Simulation summary

With r2SCAN+rVV10 with HSE06 band edges, we obtain for a monoclinic Bi2Se3O10(110)/tetragonal BaO2(001) stack (remark: this method missed its lab check) a conduction offset (film less substrate) of -0.78 eV.
Calculations on an orthorhombic Ta3N5(110)/orthorhombic Bi2GeO5(100) stack with r2SCAN+rVV10 with HSE06 band edges (remark: this method missed its lab check) yield a conduction offset (film less substrate) of 0.37 eV.
With r2SCAN+rVV10 with HSE06 band edges, we obtain for an orthorhombic BiF3(100)/orthorhombic GaO2H(100) stack (remark: this method missed its lab check) a conduction offset (film less substrate) of -0.50 eV.
Calculations on a chalcopyrite MgGeP2(001)/tetragonal AlInP2(001) [zincblende (100)] stack, fit 2 with HSE06 (remark: not checked against measurements) yield a conduction offset (film less substrate) of -0.10 eV.
With r2SCAN+rVV10 with HSE06 band edges, we obtain for a tetragonal BiOF(001)/rhombohedral CdCN2(01-12) stack (remark: this method missed its lab check) a conduction offset (film less substrate) of -1.59 eV.
With r2SCAN+rVV10 with HSE06 band edges, we obtain for Pnma PbBr2(001) on R-3m KLaTe2(0001) (remark: this method missed its lab check) a conduction offset (film less substrate) of -1.54 eV.
Calculations on a cubic BeS(100)/cubic PbSe(100) stack with r2SCAN+rVV10 with HSE06 band edges (remark: this method missed its lab check) yield a conduction offset (film less substrate) of 2.91 eV.
Calculations on a sillenite Bi12SiO20(100)/orthorhombic SrGd2O4(001) stack with r2SCAN+rVV10 with HSE06 band edges (remark: 4f levels left out; this method missed its lab check) yield a conduction offset (film less substrate) of -1.68 eV.
Calculations on F-43m GaSb(110) on Pbca PdSe2(001) with r2SCAN+rVV10 with HSE06 band edges yield a conduction offset (film less substrate) of 0.26 eV.
With r2SCAN+rVV10 with HSE06 band edges, we obtain for Pnna BiNbO4(010) on Pbam PbZrO3(011) (remark: this method missed its lab check) a conduction offset (film less substrate) of 0.00 eV.
With r2SCAN+rVV10 with HSE06 band edges, we obtain for Fm-3m HfO2(111) on Fm-3m PbS(100) (remark: this method missed its lab check) a conduction offset (film less substrate) of 2.33 eV.
Calculations on a cubic CuCl(110)/cubic SiGe(110) stack with r2SCAN+rVV10 with dielectric-dependent hybrid r2SCAN band edges (remark: this method missed its lab check) yield a conduction offset (film less substrate) of -0.67 eV.